Computed values

| Formula | Space group | System | Theory | Remark | Result |
|---|---|---|---|---|---|
| bare Mo(110) slab | - | reaction MoOCl4 → MoOCl3* + Cl* at a full inhibitor layer of butanethiol (bound by BuSH → C4H9S* + ½ H2; 5.9 per nm²), less one molecule per cell,, 1.54 nm² surface unit cell | r²SCAN+rVV10 | an unconfirmed saddle; the inhibitors move aside, over an unknown barrier | Bader net atomic charge of the reacting Cl at the saddle point -0.62 e |
| a shorted capacitor of wurtzite AlN (0001) between Ti-ended TiB2(0001) electrodes | - | 8 cation planes thick, AlB2-type TiB2 strained to fit the film, abrupt single-domain model | r²SCAN+rVV10 | not checked against measurements | out-of-plane electric field Ez inside the film (negative if antiparallel to P) 11.2 MV/cm |
| interstitial H in amorphous In-Ga-Zn oxide (In:Ga:Zn = 2:1:1) | - | - | HSE | a learned potential made the glass; not checked against measurements; in r2SCAN it would probably ionise first at some sites | lowest single-hop barrier, standard deviation over sites (q = -1, H moves among the metals) 0.29 eV |
| Cu | #225 | B interstitial | r²SCAN | not checked against measurements | site energy of B relative to its most favourable site, E_f − E_f,min 0.00 eV |
| O vacancy with added F near the interface of SiO2 on the polar faces of GaN | - | 0.7 Å inside the a-SiO2 layer, measured from interface 1 with the Ga-face (0001) of GaN | HSE | one site in one model | total spin magnetization in charge state +1 0.00 μ_B; d_min of the F atom (bond to Si, q = +1) 1.684 Å; intrinsic atomic orbital (IAO) partial charge of F in charge state +1 -0.47 e |
| the reaction Mo(NH)I4* + H* → Mo(NH)I3* + HI* on Mo/N-terminated β-Mo2N(001) | - | - | r²SCAN+rVV10//rev-vdW-DF2 | this method puts whole depositions too far uphill; a pose with a barely broken bond is lower; close to its periodic image, so may depend on the cell's size; the program warned about an electronic state | energy of reaction with all species adsorbed separately 1.15 eV |
| interstitial H in amorphous In-Zn-O with an In/Zn atomic ratio of 2/1 | - | simulation cell of 168 atoms, sample ID 1 | HISS + transition-state theory with r²SCAN prefactors | a learned potential made the glass; the activation energy is too high, to judge by measurements | Ea of defect diffusion in charge state +1, 100–400 °C 1.46 eV; Arrhenius pre-exponential of the diffusivity as log10(D0 in cm²/s), q = +1, T = 100–400 °C -0.1 |
| GaInZnO4 | #160 | Ge dopant on a Zn site, ordered structure, charge state +2, phonon-carrier scattering neglected, defect concentration 1×10²⁰ cm⁻³, directionally averaged | r²SCAN + T-matrix and Boltzmann transport | this method missed its lab check on dopants that give free carriers; the defect's scattering is probably a little low; the real, disordered material conducts heat much less well | kL (T = 300 K, boundary scattering length 20 nm) 5.05 W m-1 K-1; kL (T = 300 K, boundary scattering length 100 nm) 8.60 W m-1 K-1; kL (T = 300 K, boundary scattering length 1000 nm) 14.4 W m-1 K-1 |